Crystal	Symmetry	Method	Result
orthorhombic Ca2Cu2Ga	Immm	r²SCAN	mean phonon frequency (Ca) 159 cm-1; mean phonon frequency (Cu) 120 cm-1; mean phonon frequency (Ga) 129 cm-1
monoclinic BiSbTe3	P21/m	r2SCAN+rVV10	mean phonon frequency (Bi) 67 cm-1; mean phonon frequency (Sb) 89 cm-1; mean phonon frequency (Te) 86 cm-1
rhombohedral ordered Mg0.5Zn0.5Te	R3m	r2SCAN+rVV10	mean phonon frequency (Mg) 241 cm-1; mean phonon frequency (Zn) 129 cm-1; mean phonon frequency (Te) 104 cm-1
cubic Ba2BiFeO6	Fm-3m	r2SCAN+U	mean phonon frequency 262 cm-1; Debye temperature of the mean phonon frequency 502 K; widest phonon gap 28 cm-1; zero point energy 48.7 meV/atom; isochoric specific heat at 298 K 0.336 J/(g K)
Ni3PdSi4	P21/m	r²SCAN	mean phonon frequency (Ni) 202 cm-1; mean phonon frequency (Pd) 156 cm-1; mean phonon frequency (Si) 301 cm-1
pyrite-type PtP2	-	r²SCAN	mean phonon frequency (Pt) 158 cm-1; mean phonon frequency (P) 375 cm-1
marcasite FeS2	Pnnm	r²SCAN	mean phonon frequency (Fe) 288 cm-1; mean phonon frequency (S) 342 cm-1
tetragonal BaSm2PdO5	P4/mbm	r²SCAN	mean phonon frequency (Ba) 93 cm-1; mean phonon frequency (Sm) 143 cm-1; mean phonon frequency (Pd) 212 cm-1; mean phonon frequency (O) 375 cm-1
orthorhombic CsPrZnTe3	Cmcm	r2SCAN+rVV10	mean phonon frequency (Cs) 54 cm-1; mean phonon frequency (Pr) 98 cm-1; mean phonon frequency (Zn) 119 cm-1; mean phonon frequency (Te) 96 cm-1
tetragonal Sr2NiMoO6	I4/m	r2SCAN+U	mean phonon frequency (Sr) 125 cm-1; mean phonon frequency (Ni) 228 cm-1; mean phonon frequency (Mo) 276 cm-1; mean phonon frequency (O) 411 cm-1
triclinic ScCrV2O6	P1	r2SCAN+U	mean phonon frequency (Sc) 282 cm-1; mean phonon frequency (Cr) 303 cm-1; mean phonon frequency (V) 290 cm-1; mean phonon frequency (O) 454 cm-1
monoclinic Na2GeS3	P21/c	r²SCAN	mean phonon frequency (Na) 137 cm-1; mean phonon frequency (Ge) 210 cm-1; mean phonon frequency (S) 225 cm-1